a-InGaZnO4 obtained at a quenching rate of 3 K ps⁻¹, O atom (bonded to 2 In and 2 Zn; 3.82 Å from the defect) at an O vacancy (charge +2; the missing O was bonded to 3 In; nearest metals In at 1.9 Å, In at 2.3 Å, In at 2.3 Å, Ga at 3.0 Å and Ga at 3.5 Å) / r2SCAN meta-GGA (remark: not checked against measurements; a learned potential made the glass; without the cell's charged background, about 0.2 eV higher per unit of positive charge; with the core hole its sign may differ) / initial-state O 1s binding-energy shift (relative to its element's mean in the defect-free film) 0.65 eV / initial-state O 1s binding-energy shift (relative to the same atom without the defect) 0.28 eV